Formula  Case  Theory  Remark  Result
a free-standing (110) film of 8 cation layers cut from monoclinic (P21/c) ZrO2  with 1 HF taken up on each face per 39 Å² cell  r²SCAN+rVV10  not checked against measurements  mean nearest-neighbor cation–anion distance in cation layer 1 from the surface (two-face average) 2.088 Å; mean nearest-neighbor cation–anion distance in cation layer 2 from the surface (two-face average) 2.147 Å; mean nearest-neighbor cation–anion distance in cation layer 3 from the surface (two-face average) 2.136 Å; mean nearest-neighbor cation–anion distance in cation layer 4 from the surface (two-face average) 2.142 Å
free-standing HfO₂ slab (parent phase: monoclinic P21/c, orientation: (100), cation layers: 6)  surface loading of 2 HF for every 27 Å² of each face  r²SCAN+rVV10  not checked against measurements  mean nearest-neighbor cation–anion distance in cation layer 1 from the surface (two-face average) 2.105 Å; mean nearest-neighbor cation–anion distance in cation layer 2 from the surface (two-face average) 2.127 Å; mean nearest-neighbor cation–anion distance in cation layer 3 from the surface (two-face average) 2.126 Å
freestanding (110)-oriented tetragonal Hf₀.₅Zr₀.₅O₂ (P42/nmc) thin film with a thickness of 6 cation layers  indices defined for lattice constants 3.6, 3.6, 5.2 Å, hafnium and zirconium occupying alternate planes, double-sided adsorption with 3 H₂O per side in a 26 Å² cell  r²SCAN+rVV10  not checked against measurements; some molecules are loosely bound and turn easily; sensitive to the arrangement of H  layer-averaged bond length for cation layer 1 (layer 1 at the face with the higher vacuum level) 2.194 Å; layer-averaged bond length for cation layer 2 (layer 1 at the face with the higher vacuum level) 2.129 Å; layer-averaged bond length for cation layer 3 (layer 1 at the face with the higher vacuum level) 2.155 Å; layer-averaged bond length for cation layer 4 (layer 1 at the face with the higher vacuum level) 2.155 Å; layer-averaged bond length for cation layer 5 (layer 1 at the face with the higher vacuum level) 2.129 Å; layer-averaged bond length for cation layer 6 (layer 1 at the face with the higher vacuum level) 2.193 Å
free-standing (110)-cut membrane of rutile-structured TiO₂ (P42/mnm) comprising 4 cationic layers  (2×1) cell, 2 HF(ads)/38 Å² on each side  r²SCAN+rVV10  not checked against measurements  mean nearest-neighbor cation–anion distance in cation layer 1 from the surface (two-face average) 1.936 Å; mean nearest-neighbor cation–anion distance in cation layer 2 from the surface (two-face average) 1.949 Å